Computed values

With HSE06@PBE, we obtain for a neutral Zr interstitial in HfZr3O8 in Amm2 (24-atom cell) a calculated widest gap in the density of states around EF of 3.208 eV and a calculated occupied-unoccupied gap of 1.573 eV.
Calculations on ordered In0.4Ga0.6P0.2As0.8 in Cm with r2SCAN+rVV10 yield a calculated widest gap in the density of states around EF of 0.372 eV and a calculated occupied-unoccupied gap of 0.372 eV.